| Crystal | Symmetry | Case | Functional | Remark | Result |
|---|---|---|---|---|---|
| pair of neutral Na and V atoms in vacuum | - | lowest electronic state found, relative to the separate atoms | scalar-relativistic LDA | not checked against measurements | potential energy of interaction with the atoms 1.6 Å apart 3.825 eV; potential energy of interaction with the atoms 1.8 Å apart 1.666 eV; potential energy of interaction with the atoms 2 Å apart 0.369 eV; potential energy of interaction with the atoms 2.2 Å apart -0.418 eV; potential energy of interaction with the atoms 2.4 Å apart -0.845 eV; potential energy of interaction with the atoms 2.6 Å apart -1.050 eV |
| Ca and Hf co-doped wurtzite AlN (8.33% and 8.33% of cation sites, respectively) | - | (0001) film at +2% biaxial strain, one quasi-random Al40Ca4Hf4N48 cell | PBEsol | not checked against measurements | c-axis longitudinal speed of sound under open-circuit conditions 8.24 km s⁻¹ |
| silicon | - | substitutional sulfur (S(Si)), charge +2, no free-carrier scattering | HSE06 (partly with r2SCAN force constants) + T-matrix and Boltzmann transport | the same calculation in r2SCAN missed its lab check on dopants that give free carriers; from a small supercell, whose images affect the defect strongly | defect concentration nd that lowers κL by 10% at room temperature 3e+19 cm⁻³; defect concentration nd that lowers κL by 50% at room temperature 5.4e+20 cm⁻³ |
| Si3N4 | P63/m | β-Si3N4-type structure, in biaxial tension in (0001), equal strains in the plane, free along its normal | RPBE | not checked against measurements | ideal biaxial strength (first maximum of the true stress) 38.6 GPa; biaxial engineering strain at peak stress 12 % |
| gaseous [(CuCl)2]⁺ | - | doublet, cation of: copper monochloride dimer | ωB97X-D3(BJ) | - | zero-point vibrational energy 0.088 eV |
| gas-phase ion-pair formation e⁻ + In(MeCp)Me2 → In(MeCp)Me⁺ + CH3⁻ + e⁻ | - | - | ωB97M-V//ωB97X-D3(BJ) | not checked against measurements | thermochemical threshold at 0 K 8.17 eV |
| N dangling bond bonded to three Ga, close to the interface of Si3N4 on polar GaN faces | - | 0.8 Å into the GaN from interface 2, the N face, (000-1), of GaN against Si3N4, total charge 0, reaction: N-H + H′2 → N-H′ + HH′ | r2SCAN | one path at one site in one model; not checked against measurements | energy of the initial state with respect to a lone neutral passivated site and a free H2 molecule 0.13 eV; final-state energy relative to the isolated neutral passivated site and gas-phase H2 0.13 eV |
| IGZO | P2/m, #10 | nitrogen interstitial defect (N(i)), Ga and Zn ordered in rows, charge +2, spin 1/2, about Cs symmetry, nucleus: In with 6 O at 2.09 to 2.43 Å and 1 N at 2.20 Å, 2.2 Å from the atom with the most spin | r2SCAN on HSE06 geometries | - | quadrupolar coupling constant CQ of ¹¹⁵In -146 MHz; N↑ − N↓ in the atom's Voronoi cell -0.004 electrons |